## GeNF [Pca2_1]
the learned potential PET-MAD, at its own relaxed structure and not DFT's results
volume after relaxation with a machine learning potential: 12.79 Å3/atom
MLFF-predicted E_form after MLFF relaxation: -1.173 eV per atom
formation energy with respect to competing phases, with relaxations and energies from the same ML interatomic potential: -1 meV per atom

## UTaN2 [Pnma]
DFT-r2SCAN results
net magnetic moment μ: 0.00 μ_B/atom

## Sr8Fe2As2O7 [R-3m]
DFT-r2SCAN results
formation energy from the elements: -2.30 eV per atom

## Sr5Pb2S2I10 [P3m1]
r2SCAN+rVV10 results
net magnetic moment μ: 0.00 μ_B/atom

## Cs2AgTaS4 [C2]
PET-MAD, harmonic, on a structure that the potential relaxed and DFT didn't results
frequency of the softest zone-centre optic mode with a machine-learning interatomic potential (negative when imaginary): 30 cm^-1
MLIP highest zone-center phonon frequency without the non-analytical correction: 424 cm^-1
MLIP-predicted frequency of the softest cell-doubling mode (negative for an unstable mode): 19 cm^-1
imaginary soft-mode frequency from an ML potential (most negative value, 0 if none): 0 cm^-1
maximum phonon frequency (machine-learning potential): 424 cm^-1
⟨ωph⟩ (ML potential): 154 cm^-1

## Sc2ZrCl4 [C2/m]
DFT-HSE06 results
calculated minimum direct band gap: 0.64 eV

## NaSr2IO6 [P2_1/c]
DFT-HSE06 results
net magnetic moment μ: 0.00 μ_B/atom

## NaMoO2 [C2/m]
DFT-r2SCAN results
formation energy from the elements: -1.83 eV per atom